Simulation summary

At the HSE06 on r²SCAN geometries level, the 60 Ga atoms in amorphous InGaO_x (In/Ga = 1/5) (quenched structure 6, no defects) (remark: such values missed their lab check; a learned potential made the glass) shows a ⁷¹Ga C_Q magnitude averaged over all sites of 16.4 MHz, a magnitude of the ⁷¹Ga quadrupole coupling constant C_Q averaged over the 41 atoms with 4 O nearest neighbors of 16.8 MHz and a magnitude of the ⁷¹Ga quadrupole coupling constant C_Q averaged over the 19 atoms with 5 O nearest neighbors of 15.4 MHz.
At the HSE06 on r²SCAN geometries level, the 48 Ga atoms in amorphous In-Ga-Zn-O (In:Ga:Zn = 1:4:1) (quenched structure 3, no defects) (remark: such values missed their lab check; a learned potential made the glass) shows a ⁷¹Ga C_Q magnitude averaged over all sites of 16.4 MHz, a magnitude of the ⁷¹Ga quadrupole coupling constant C_Q averaged over the 31 atoms with 4 O nearest neighbors of 17.3 MHz and a magnitude of the ⁷¹Ga quadrupole coupling constant C_Q averaged over the 16 atoms with 5 O nearest neighbors of 15.0 MHz.
At the HSE06 on r²SCAN geometries level, the 12 Ga atoms in amorphous GaZnO_x (Ga/Zn = 1/5) (quenched structure 3, no defects) (remark: such values missed their lab check; a learned potential made the glass) shows a ⁷¹Ga C_Q magnitude averaged over all sites of 14.9 MHz and a magnitude of the ⁷¹Ga quadrupole coupling constant C_Q averaged over the 11 atoms with 4 O nearest neighbors of 15.4 MHz.
According to HSE06 on r²SCAN geometries, the 36 Ga atoms in amorphous In-Ga-Zn-O (In:Ga:Zn = 2:3:1) (quenched structure 8, no defects) (remark: such values missed their lab check; a learned potential made the glass) has a ⁷¹Ga C_Q magnitude averaged over all sites of 17.4 MHz, a magnitude of the ⁷¹Ga quadrupole coupling constant C_Q averaged over the 20 atoms with 4 O nearest neighbors of 17.5 MHz and a magnitude of the ⁷¹Ga quadrupole coupling constant C_Q averaged over the 16 atoms with 5 O nearest neighbors of 17.4 MHz.